Calculated properties

Q: What does HSE06 give for the Ir_Al defect in AlN?
A: The zero-phonon line energy E_ZPL for capture of a hole by the defect with charge -1 is 3.19 eV, the relaxation energy for hole capture in charge state -1 is 0.87 eV, the mean phonon energy of the q → q + 1 hole-capture transition with q = -1 is 66 meV, the classical hole capture barrier (q = -1) is 1.55 eV, the luminescence peak if a centre of charge -1 captures a hole radiatively is 2.32 eV and the spectral width of the emission at T = 300 K (h⁺ capture, initial q = -1) is 0.61 eV.

Task: estimate the DD-RSH-CAM result for the Mo_Ti defect in rutile TiO2 in No. 136.
Answer: zero-phonon line energy E_ZPL for capture of a hole by the defect with charge +1 2.32 eV, relaxation energy for hole capture in charge state +1 1.15 eV, mean phonon energy of the q → q + 1 hole-capture transition with q = +1 79 meV, lower bound on the Huang–Rhys factor S for hole capture in charge state +1 14.7, classical hole capture barrier (q = +1) 0.29 eV and luminescence peak if a centre of charge +1 captures a hole radiatively 1.16 eV

Task: estimate the r2SCAN+rVV10 with HSE06 band edges result for C on S's site in 2H-WS2 in P63/mmc.
Answer: zero-phonon line energy E_ZPL for capture of an electron by the defect with charge 0 0.93 eV, E_rel (e⁻ capture at q = 0) 0.07 eV and spectral width of the emission at T = 300 K (e⁻ capture, initial q = 0) 0.15 eV

Q: What does DD-RSH-CAM give for the Mo_In defect in InP?
A: The zero-phonon line energy E_ZPL for capture of a hole by the defect with charge 0 is 1.01 eV, the relaxation energy for hole capture in charge state 0 is 0.24 eV, the mean phonon energy of the q → q + 1 hole-capture transition with q = 0 is 29 meV, the lower bound on the Huang–Rhys factor S for hole capture in charge state 0 is 8.4, the classical hole capture barrier (q = 0) is 0.62 eV and the luminescence peak if a centre of charge 0 captures a hole radiatively is 0.77 eV.